Computed values

## Si, Cr interstitial defect (Crᵢ), charge +1, spin 5/2, about Td symmetry, nucleus: Si with 4 Si at 2.35 to 2.36 Å, 5.95 Å from the atom with the most spin, mean of 12 alike
PBEsol on HSE06 geometries results
remark: the isotropic part lacks core polarization
isotropic ²⁹Si hyperfine coupling a: -1.93 MHz
axial ²⁹Si hyperfine coupling b (A∥ = a + 2b): -0.21 MHz

## alpha-quartz O₂Si, N–Mg complex (N_{O}–Mg_{Si}), charge -1, spin 1, about C1 symmetry, nucleus: Si with 3 O at 1.60 Å and 1 N at 1.76 Å, 1.76 Å from the atom with the most spin
r2SCAN on HSE06 geometries results
remark: the isotropic part lacks core polarization
isotropic ²⁹Si hyperfine coupling a: 36.6 MHz
axial ²⁹Si hyperfine coupling b (A∥ = a + 2b): -0.68 MHz

## 4H-CSi [P6₃mc, no. 186], H–Cl complex (Hᵢ–Cl_{C}), 4H polytype, charge +1, spin 1/2, on the quasi-cubic site of C, about C1 symmetry, nucleus: Si with 4 C at 1.87 to 1.90 Å, 3.31 Å from the atom with the most spin
PBEsol on HSE06 geometries results
remark: the isotropic part lacks core polarization
isotropic ²⁹Si hyperfine coupling a: -62.9 MHz
axial ²⁹Si hyperfine coupling b (A∥ = a + 2b): -2.22 MHz

## beta-N₄Si₃, O interstitial defect (Oᵢ), charge +1, spin 1/2, about C1 symmetry, nucleus: Si with 1 O at 1.66 Å and 3 N at 1.68 to 1.70 Å, 2.73 Å from the atom with the most spin
HSE06 results
remark: the isotropic part lacks core polarization
isotropic ²⁹Si hyperfine coupling a: -33.5 MHz
axial ²⁹Si hyperfine coupling b (A∥ = a + 2b): -4.31 MHz